DFT results

orthorhombic ScPd8Bi2 intermetallic [No. 71] by r²SCAN => formation energy from the elements -0.45 eV per atom
monoclinic RbErP2Se7 [No. 5] by r2SCAN+rVV10 => formation energy from the elements -0.82 eV per atom
rhombohedral cesium lead copper chloride (CsPb3Cu4Cl12) [No. 155] by r2SCAN+U+rVV10 => formation energy from the elements -1.08 eV per atom
trigonal Mn4Ga2CN [No. 164] by r²SCAN => formation energy from the elements -0.28 eV per atom
Rb3NpPu2S6 [C2/m] by r2SCAN+rVV10 => formation energy from the elements -1.95 eV per atom
C12H12N2O2S2 [P-1] by r2SCAN+rVV10 => formation energy from the elements -0.15 eV per atom
TaNb [Cmmm] by r²SCAN => formation energy from the elements 0.00 eV per atom
Sc3Ti3In2 [Pm] by r²SCAN => formation energy from the elements -0.28 eV per atom
rhombohedral silver ruthenium chloride (AgRuCl6) [No. 148] by r²SCAN => formation energy from the elements -0.66 eV per atom
tetragonal lanthanum nickel silicide (LaNi4Si4) [No. 87] by r²SCAN => formation energy from the elements -0.58 eV per atom
LiCN [Pnma] by r²SCAN => formation energy from the elements -0.33 eV per atom; vs experimental value: formation enthalpy -121 kJ/mol
tetragonal scandium chromium gallium carbide (Sc2CrGaC) [No. 123] by r²SCAN => formation energy from the elements -0.55 eV per atom